First-principles data

r²SCAN+rVV10 predicts that Sn2Cu17 (space group R-3m) has a net magnetic moment μ of 0.00 Bohr magnetons per atom. r²SCAN+rVV10 predicts that the (211) Mo2VO6 surface (space group P42/mnm) has a work function φ of 4.98 eV. r²SCAN with independent particles and HSE06's gap, at 589 nm predicts that BaGe2O5 (space group Cmce) (gap: HSE06, wavelength: 589, thickness: 500) has a real part of the refractive index at 589 nm (provided the direct gap exceeds the photon energy) of 1.92 and a birefringence Δn at 589 nm for a photon energy below the direct gap of 0.031. r²SCAN+rVV10 predicts that Ca4NCl5 (space group C2/m) has a density of 2.51 g/cm³, a signed distance to the hull of all other phases (positive above) of 36 meV per atom and an E_coh per atom of 4.42 eV per atom. r²SCAN gives Ba3In(BO3)3 (space group R-3) an elongation of the equilibrium morphology of 1.21, a flatness of the equilibrium crystal shape of 1, a proportion of the equilibrium particle surface occupied by the dominant facet type of 46 %, an area-weighted mean surface energy from the Wulff construction of 0.86 J m⁻², an energy of formation for a particle 5 nanometres in size of -2.737 eV per atom and an equilibrium crystal shape (ECS) sphericity Ψ of 0.915. r²SCAN predicts that the (013) Al3Ir2 surface (space group Immm) has a surface energy of 1.84 J m⁻². r²SCAN predicts that VZn2 (space group I4/mmm) has an average formation energy E_f for a vacancy set of 1.51 eV. In experiments on Na3Sb (P63/mmc), the band gap is 1.1 eV (hexagonal, Na3As type, n-type). HSE gives hexagonal Na3Sb (space group P63/mmc) a calculated lowest direct bandgap of 1.05 eV and a calculated band gap in the presence of spin-orbit coupling of 0.86 eV. r²SCAN gives MnFe6Ga6 (space group R-3m) (remark: the magnetic order is undecided) a largest local moment of 3.45 μB, a magnetization of 1.21 T, a magnitude of the spin polarisation P at the Fermi energy of 51 % and an energy advantage of parallel spin alignment over the best alternative arrangement of 2 meV per magnetic atom. r²SCAN+rVV10 predicts that LiSi2N3 (space group Cmc21) has a density of 3.02 g/cm³, a signed distance to the hull of all other phases (positive above) of -110 meV per atom and an E_coh per atom of 5.64 eV per atom. r²SCAN predicts that Nb5Ra2O9 (space group P4/mmm) has a B0 of 188 GPa. the study of a defect in DD-RSH-CAM (with r²SCAN+rVV10's lattice and size correction) gives N(i) in CdAg2GeTe3Se (space group Cm) a DD-RSH-CAM acceptor transition level of the defect relative to the valence band maximum of 0.74 eV and a DD-RSH-CAM depth of the defect's deepest level from the nearer band edge of 0.15 eV.